Computed values

| formula | symmetry | case | theory | remark | result |
|---|---|---|---|---|---|
| amorphous Ga-Zn mixed oxide with a molar Ga-to-Zn ratio of 1:2 | - | Ga atom (neighbours O at 1.76, 1.77 and 1.79 Å; nearest metal Zn at 2.84 Å; 2.59 Å from the defect) at an O vacancy (charge +2; the missing O was bonded to 1 Ga and 2 Zn; nearest metals Zn at 1.7 Å, Ga at 2.6 Å, Zn at 3.1 Å, Zn at 3.2 Å and Ga at 3.3 Å) | HSE06 on r2SCAN geometries | such values missed their lab check; a learned potential made the glass | quadrupole coupling C_Q of ⁷¹Ga 66.5 MHz; field-gradient asymmetry η 0.20 |
| amorphous In-Zn mixed oxide with a molar In-to-Zn ratio of 1:2 | - | O atom (neighbours Zn at 1.94 Å (which has 4 O), Zn at 1.95 Å (4 O), Zn at 1.96 Å (4 O), In at 2.12 Å (6 O)), defect-free, quenched sample 1, 1 eV broadening, energy scale calibrated to ZnO's measured peak | r2SCAN with half a core hole | not checked against measurements; a learned potential made the glass | peak cross-section of the O K-edge absorption (1st of 4 peaks) 0.89 Mb; peak cross-section of the O K-edge absorption (2nd of 4 peaks) 0.87 Mb; peak cross-section of the O K-edge absorption (3rd of 4 peaks) 1.00 Mb; peak cross-section of the O K-edge absorption (4th of 4 peaks) 0.63 Mb |
| HfO2 on InGa3Zn2O8 (both amorphous) | - | O atom (bonded to 1 N at 1.20 Å and 1 Zn at 2.10 Å with an angle of 116°; bonded to the added N; 0.5 Å into the amorphous InGa3Zn2O8 from the interface) at an O vacancy with added N (charge +5; 0.3 Å into the amorphous HfO2 from the interface) in a stack | HSE06 | one small model of the interface; includes a wider rearrangement of the stack; atoms move off their sites | intrinsic-atomic-orbital (IAO) charge of O (ground state) -0.32 e |
| amorphous In-Ga-Zn oxide (In:Ga:Zn = 10:1:1) | - | O atom (bonded to 3 In and 1 Ga; 3.11 Å from the defect) at interstitial H (charge -1; as a hydroxyl; nearest metals In at 2.5 Å, In at 2.7 Å, In at 2.8 Å, Ga at 2.8 Å and Ga at 2.9 Å) | r2SCAN | not checked against measurements; a learned potential made the glass; it may ionize in a larger cell; metals trap two of the electrons, and in HSE06 such forms are almost never as stable as charge +1; without the cell's charged background, about 0.2 eV higher per unit of positive charge; with the core hole its sign may differ | initial-state O 1s binding-energy shift (relative to its element's mean in the defect-free film) 0.46 eV; initial-state O 1s binding-energy shift (relative to the same atom without the defect) -0.03 eV |
| the gas-phase ligand exchange Ir(hfac)(CO)2 + Al(CH3)3 → Ir(CH3)(CO)2 + Al(hfac)(CH3)2 | - | hfac: hexafluoroacetylacetonate | PBE0-D3(BJ)//ωB97X-D3(BJ) | not checked against measurements | activation enthalpy at 298 K (from separated reactants, singlet path) 9.9 kJ/mol |
| the reaction Ir(C2H4)2(acac)* → Ir(CH3C(O)CC(CH3)O)(C2H4)2* + H* on Ir(111) precovered with 7.4 Si per nm² | - | 1.61 nm² cell, acac: acetylacetonate | rev-vdW-DF2 | this method missed its lab check on clean surfaces' barriers | activation barrier from the adsorbed reactant 1.40 eV; energy of the transition state relative to the gas-phase reactant -1.74 eV |
| subsurface interstitial H under the Ti(0001) surface | - | 1.9 H atoms/nm², most stable site up to 2.15 Å deep | rev-vdW-DF2 | magnetic, but relaxed without spin | height of H above the clean surface's top atoms -1.07 Å; distance from H to the nearest Ti 2.04 Å; Bader charge of H -0.71 e |
| gallium(III) arsenide | - | O on the As site, charge +1, C3v symmetry, local vibrational mode: the 2nd highest of 2 | RPBE at r2SCAN's lattice | may lie within the host's longitudinal optical band | harmonic wavenumber (64-site cell, one k-point) 286 cm-1 |
| free-standing SnO2(110) thin film (rutile, P42/mnm, 6 cation layers) | - | 2×1 cell, bare, doped with 1 Ti for Sn per 43 Å² cell, dopants in the outermost cation layer | LDA on r2SCAN+rVV10 geometries | the same calculation in r2SCAN+rVV10 missed its lab check | segregation energy from the film's middle (negative if favorable) -0.556 eV per Ti |
| zirconium disilicide | Cmcm | O at an interstitial site, under 1 bar of O2, if no compound forms | PBEsol on rescaled r2SCAN geometries | not checked against measurements; beyond the dilute limit, so only a formal value | log10 of the solubility in O atoms per host atom (100 °C) 10.3; log10 of the solubility in O atoms per host atom (400 °C) 3.6; log10 of the solubility in O atoms per host atom (800 °C) 0.5 |
| elemental silicon | Fd-3m | cobalt on the silicon site at the undissociated 60° dislocation, Burgers vector 1/2⟨110⟩, line along ⟨110⟩, glide plane (111), core structure: glide set, with a 5/7 ring and its core atoms paired along the line, one defect per 15.4 Å of line | r2SCAN | - | distance from Co to its nearest atom (in the bulk, charge -1) 2.25 Å; Löwdin charge of Co (in the bulk, charge -1) 0.56 e; Hirshfeld moment of Co (in the bulk, charge -1) 1.35 μB |
| zinc(II) oxide | - | As at an interstitial site, charge +3, no free-carrier scattering, 1e20 defects/cm³, averaged over directions | r2SCAN + T-matrix and Boltzmann transport | this method missed its lab check on dopants that give free carriers; the defect's scattering is probably a little low; its structure depends on the supercell's size | lattice thermal conductivity at 200 K 27.3 W/(m K); lattice thermal conductivity at 400 K 16.6 W/(m K); lattice thermal conductivity at 600 K 12.0 W/(m K) |
| As vacancy in the interfacial region of pseudomorphic In0.5Ga0.5As on InP(001) | - | 9.6 Å into the In0.5Ga0.5As from interface 2, at a site bonded to 2 Ga + 2 In | HSE06 | one site in one model; one charge is only metastable; this method missed its lab check | vertical level above valence band of In0.5Ga0.5As (charge +1 to 0) 1.20 eV; relaxation energy after the vertical transition (charge +1 to 0) 0.42 eV; vertical level above valence band of In0.5Ga0.5As (charge 0 to +1) 0.37 eV; relaxation energy after the vertical transition (charge 0 to +1) 0.41 eV; mass-weighted displacement ΔQ between the charge states (+1/0) 6.0 amu^½ Å |
| beta-yttrium trifluoride | - | Br on the F site, on the 4c site with 3 Y + 8 F neighbours at a mean 2.63 Å | DD-RSH-CAM | a charge may not be stable; the host's gap may be too wide | transition level above valence band (+2/+1) 4.68 eV; transition level below conduction band (+2/+1) 8.84 eV; transition level above valence band (+1/0) 4.76 eV; transition level below conduction band (+1/0) 8.76 eV |
| aluminium nitride | - | O-Ca pair (O_N–Ca_Al), charge +1, spin 1/2, about C1 symmetry, nucleus: Al with 4 N at 1.86 to 1.94 Å, 1.94 Å from the atom with the most spin | HSE06 | - | quadrupole coupling eQVzz/h of ²⁷Al 9.26 MHz; field-gradient asymmetry η 0.49; net spin on the atom (in its Voronoi cell) -0.001 electrons; net s spin on the atom (in its PAW sphere) -0.002 electrons; net p spin on the atom (in its PAW sphere) -0.005 electrons; net d spin on the atom (in its PAW sphere) 0.003 electrons |
| hydroxylated monoclinic HfO2(-111) surface (2.3 terminal OH/nm², 2.3 bridging OH/nm²) | - | N atom (in C12H30N4W; bonded to 2 C and W, and to Hf of the surface; N-C 1.47 to 1.48 Å, N-W 2.17 Å, N-surface Hf 2.47 Å) of reacted W(NtBu)2(NMe2)2 (turned into C12H31N4OW (with OH from the slab, on Hf and O)), coverage 0.57 per nm² | HSE06 ΔSCF on r2SCAN+rVV10 geometries | its lab check passed, but had no case like this; other products may be lower | core-level N 1s binding energy (from the vacuum level of the adsorbate-free surface, calibrated to one measured line) 403.07 eV |
| Si–H bond-breaking reaction of Si(OSiH3)(SiH3)2–H, a cluster model for native SiO_x on Si, with HF2⁻(aq) | - | 3 further explicit waters, etchant at 1 mol/L, associative path | ωB97M-V/C-PCM//B3LYP-D4 | this method missed its lab check; the change with temperature is unreliable | log10 of the Eyring rate per bond in s⁻¹ (80 °C, 1 mol/L of etchant) 0.7 |
| aqueous oxidation of the Si-H bond of Si(OSiH3)3-H (a cluster model of silicon's native oxide) by H2SO5 | - | 3 further explicit waters, etchant at 1 mol/L, its parts already together, multistep oxidation | PBE0-D3(BJ)/SMD//B3LYP-D4 | this method missed its lab check; the change with temperature is unreliable | log10 of the Eyring rate per bond in s⁻¹ (80 °C, 1 mol/L of preassociated etchant) -4.8; log10 of the Eyring rate per bond in s⁻¹ (130 °C, 1 mol/L of preassociated etchant) -4.0 |
| (101)-oriented α-cristobalite SiO2 with surface concentrations of 2.4 × 10¹⁴ OSi(CH3)3/cm² and 2.4 × 10¹⁴ OH/cm² | - | surface Si atom (bonded to O and 2 C, and to O of the adsorbate; 1.2 Å below the adsorbate-free surface's top heavy atom) beside reacted trifluoroacetylacetone (enol) (turned into C6H8F3O2 (with CH3 from the slab, on Si)), coverage 0.61 per nm² | HSE06 ΔSCF on r2SCAN+rVV10 geometries | its lab check passed, but had no case like this; one of several forms of this termination; other products may be lower | core-level Si 2p3/2 binding energy (from the vacuum level of the adsorbate-free surface, calibrated to one measured line) 106.50 eV; core-level Si 2p3/2 binding-energy shift (relative to the substrate's own line) -1.37 eV |
| h-BN | P63/mmc | Mg on B's site, at the measured lattice, charge 0, spin 1/2, about C1 symmetry, nucleus: N with 3 B at 1.44 to 1.45 Å, 2.4 Å from the atom with the most spin, mean of 2 alike | PBEsol on HSE06 geometries | the sign means little, as η is near 1 | quadrupole coupling eQVzz/h of ¹⁴N -0.20 MHz |
| rutile TiO2 | P42/mnm | Os on Ti's site, charge 0, spin 1, about D2h symmetry, nucleus: Os with 6 O at 1.95 to 2.01 Å, part of the defect and with the most spin | PBEsol on HSE06 geometries | transition-metal guests' couplings missed their lab check; much of the isotropic part may be the PAW potential's error; the PAW potential made test molecules' isotropic parts too large; the orbital term is left out, and may be large; the isotropic part lacks core polarization | isotropic ¹⁸⁹Os hyperfine coupling a -211 MHz |
| amorphous oxide with a metal composition of In:Ga:Zn = 2:1:3 | - | O atom (bonded to 1 In, 1 Ga and 1 Zn; to 2 In, 1 Ga and 1 Zn without the defect; 2.65 Å from the defect) at an O vacancy holding two H (charge +2; as one H on metal and a hydroxyl; the missing O was bonded to 4 In; nearest metals In at 2.2 Å, In at 2.2 Å, In at 2.5 Å, Zn at 3.0 Å and In at 3.1 Å) | r2SCAN | not checked against measurements; a learned potential made the glass; includes a lasting rearrangement of the glass; without the cell's charged background, about 0.2 eV higher per unit of positive charge; with the core hole its sign may differ | initial-state O 1s binding-energy shift (relative to its element's mean in the defect-free film) 0.00 eV; initial-state O 1s binding-energy shift (relative to the same atom without the defect) 0.04 eV |
| gas-phase reaction MoOF4 + SiCl(OSiH3)3 → Mo(OSi(OSiH3)3)ClF4 | - | second reactant: a molecular model of a chloride; surface modeled: silica | transition-state theory with Eckart tunneling on r2SCAN-D4//ωB97X-D3(BJ) | not checked against measurements | log10 of the rate constant in cm³ molecule⁻¹ s⁻¹ (100 °C, high-pressure limit) -30.7; log10 of the rate constant in cm³ molecule⁻¹ s⁻¹ (200 °C, high-pressure limit) -27.6; log10 of the rate constant in cm³ molecule⁻¹ s⁻¹ (300 °C, high-pressure limit) -25.5; log10 of the rate constant in cm³ molecule⁻¹ s⁻¹ (400 °C, high-pressure limit) -24.1 |
| initially bare W(110), after adding 14.2 F per nm² | - | one impact of a neutral 25 eV Ar atom, incident along the normal, aimed at a point 0.1 Å from the middle of the widest gap between the top atoms, on a line that passes 1.92 Å from F 1.6 Å above the top and 1.74 Å from F 1.2 Å above the top, slab at 0 K, depths below the host's highest atom, negative above it | r2SCAN molecular dynamics | one trajectory, not a mean | kinetic energy of the slab (at 132.1 fs) 5.28 eV |
| (111) surface of TiN with a full NH overlayer where the next nitrogen layer would lie | - | C atom (in C4H10AlO; bonded to 3 H and Al) of the adsorbed product of the step N-H* + AlMe2(OiPr) → N-AlMe(OiPr)* + CH4, coverage 1.08 per nm² | PBEsol ΔSCF on r2SCAN+rVV10 geometries | its lab check passed, but had no case like this; an idealized termination; the product may have lower forms; the hole is probably overscreened in this small cell | core-level C 1s binding energy (from the Fermi level, calibrated to one measured line) 284.24 eV |
| the reaction SiCH3* → CH3* + Si* on Si-terminated HfSi(210) (axes b < c < a) | - | - | optB88-vdW//rev-vdW-DF2 | not checked against measurements | reaction energy (each species adsorbed separately) 0.23 eV |
| isolated Ge adatom on a 1T-SnS2 monolayer | - | - | r2SCAN+rVV10 | may depend on the cell and k-mesh | distance to the nearest S atom (at its lowest site) 2.44 Å; height above the clean surface's outermost atom (at its lowest site) 1.42 Å; Bader charge (at its lowest site) 0.86 e; magnitude of its Hirshfeld spin moment (at its lowest site) 0.10 μB |
| C on O's site with added H near the interface of amorphous HfO2 on amorphous InGaZn4O7 | - | 3.7 Å into the amorphous InGaZn4O7 from interface 1 | HSE06 | one site in one model; this method missed its lab check | isotropic C-13 hyperfine coupling of the atom with the most spin (charge state +4) 57.4 MHz |
| adsorbate-free Cu(110) | - | O atom (in OH; bonded to H, and to 2 Cu of the surface) of the adsorbed product of the step H2O → OH* + H* (H2O dissociates at a bond to H), coverage 0.93 per nm² | r2SCAN+rVV10 | the product may have lower forms | bond length O-H 0.97 Å; bond length O-Cu (to the surface) 1.92 Å; height above the adsorbate-free surface's top heavy atom 1.5 Å |
| subsurface O interstitial at the Sc-terminated ScSi(010) surface | - | axes c < a < b, the most weakly bound atom of an adsorbed layer of 5.2 O atoms/nm² (3 per cell), with the others left on the surface, most stable site 2.15 to 4.3 Å deep | r2SCAN+rVV10 on rescaled rev-vdW-DF2 geometries | the same calculation in rev-vdW-DF2 missed its lab check on pure metals; metastable, as a structure with a displaced host atom lies lower | energy relative to O on the surface 0.42 eV |
| Zn-substituted AlSb (F-43m, Al-site dopant fraction 6.25%, dopant concentration 1.1×10²¹ cm⁻³) | - | periodic array of neutral dopants, at the undoped r2SCAN+rVV10 lattice, no spin-orbit coupling | LAK on r2SCAN geometries | not checked against measurements | Fermi level below the valence band edge 0.262 eV; Fermi level below the conduction band edge 1.846 eV |
| a 5-atom In cluster on bare CoSi2(111), ending in a Si-Co-Si trilayer | - | lowest form found, unreacted with the surface | RPBE | the same calculation in r2SCAN+rVV10 missed its lab check; a much lower form may have been missed; a larger cell may hold a lower, longer shape; a cluster changed between flat and heaped in this method; the flat form may be barely stable, or a saddle; the heaped form may be barely stable, or a saddle; the flat form isn't level | binding energy per atom against isolated adatoms (positive if bound) -0.29 eV; energy to detach one atom as an isolated adatom -1.07 eV; binding energy per atom against free atoms (positive if bound) 2.37 eV; energy to split into adsorbed clusters of 3 and 2 atoms -1.14 eV |